crystal  space group  method  shear modulus μ [GPa]  elastic modulus [GPa]
orthorhombic TbIrGa  Pnma  r²SCAN  34  94
hexagonal ScNb3O6  P63/mcm  GGA-PBEsol  120  294
monoclinic Hf2Zr2N5H  C2  GGA-PBEsol  146  359
tetragonal ZnGa2SiAs4  I-42m  r²SCAN  48  119
triclinic Gd7Cu16MgO32  P1  r²SCAN+U  65  172
trigonal Ba5Hf12N18  P-31m  DFT-LDA  113  280
tetragonal CuMg4O5  I4/m  r²SCAN+rVV10  115  282
monoclinic TbCuS2  P21/c  r²SCAN+rVV10  48  122